Computed values

[r2SCAN+rVV10] TeSe (Pmmn): interband ε_2 averaged over 800–2500 nm = 9.1
[r2SCAN meta-GGA] La2Pt6Al (P-3m1): interband ε_2 averaged over 800–2500 nm = 29
[r2SCAN meta-GGA] CsCmO3 (Pm-3m): interband ε_2 averaged over 800–2500 nm = 14
[r2SCAN meta-GGA] LaPd6Au5 (Immm): interband ε_2 averaged over 800–2500 nm = 34
[r2SCAN meta-GGA] Mg2Au3 (I4/mmm): interband ε_2 averaged over 800–2500 nm = 42
[r2SCAN meta-GGA] Ta3WIr4 (Pmmm): interband ε_2 averaged over 800–2500 nm = 30